Computed values

compound; case; functional; remark; ΔH_298 with respect to the isolated reactants [kJ mol⁻¹]
the product complex of the gas-phase abstraction VOCl3 + SiH3 → VOCl2 + SiH3Cl; doublet; r2SCAN-D4//ωB97X-D3(BJ); not checked against measurements; -153.2
pre-reactive complex for the oxidative addition reaction IrCl3 + SiH4 → IrH(SiH3)Cl3 in the gas phase; spin multiplicity 3; r2SCAN-D4//ωB97X-D3(BJ); "not checked against measurements; strong spin-orbit coupling is left out"; -4.1